{"formula": "BaF6V2", "sg": "P-31m, no. 162", "xc": "r2SCAN", "remark": "not the ground state", "net magnetization [μB/atom]": 0.67}
{"formula": "δ′-O3SiSr", "case": "B atom occupying a Si lattice site (site 1 of 2), 1 in every 8 substituted", "xc": "HLE17", "total spin magnetic moment of the cell [μ_B]": 0.984, "largest local magnetic moment (spin contribution) [μ_B]": 0.437}
{"formula": "BaO14P4V2", "sg": "P-1, no. 2", "case": "Cl atom occupying an O lattice site (site 5 of 7), 1 in every 28 substituted", "xc": "TM", "total spin magnetic moment of the cell [μ_B]": 9, "largest local magnetic moment (spin contribution) [μ_B]": 2.129}
{"formula": "ordered Sc0.875In0.125N", "sg": "P4/mmm, no. 123", "xc": "r2SCAN", "formation enthalpy [eV/atom]": -1.90}